First-principles data

| Compound | Space group | Case | Method | Remark | Relative energy E_rel (reference: P4/mmm ordering) [meV atom⁻¹] |
|---|---|---|---|---|---|
| ScGaN2 | R-3m | - | vdW-DF-cx | doubtful: it includes the strain energy of another functional's geometry | -53.28 |
| ZrTi3N4 | I4/mmm | - | PET-OMAD-S (machine-learned potential) | - | 5.255 |
| ordered Sc₀.₅Al₀.₅N | R3̄m | - | MACE-MPA-0 (machine-learned potential) | - | -122.6 |
| CsSnI2Br | Imma | C2/m order | r2SCAN meta-GGA | - | 3.608 |
| intermetallic MnNi₃Al₂ | I4/mmm | I4/mmm atomic arrangement with 56% mixed pairs | MACE-MPA-0 (machine-learned potential) | - | -24.61 |
| cobalt nickel silicide CoNi₃Si₈ | I4/mmm | - | GFN1-xTB (tight binding) | - | -1.016 |
| Nb2CN | Fd-3m | - | DFT (PBE) | doubtful: it includes the strain energy of another functional's geometry | -28.91 |
| zirconium niobium nitride ZrNbN₂ | Fd3̄m | - | revTPSS | doubtful: it includes the strain energy of another functional's geometry | -23.73 |